First-principles data

According to ωB97X-D3(BJ), gaseous Mo(C2Me2)(CO)4⁻ (doublet, anion of: (2-butyne)tetracarbonylmolybdenum) has a lowest Hirshfeld spin population on one carbonyl ligand of -0.03 and a highest Hirshfeld spin population on one carbonyl ligand of 0.30.
At the ωB97X-D3(BJ) level, gaseous MoH(CO)3 (name: tricarbonylhydridomolybdenum) shows a lowest Hirshfeld spin population on one carbonyl ligand of 0.00 and a highest Hirshfeld spin population on one carbonyl ligand of 0.17.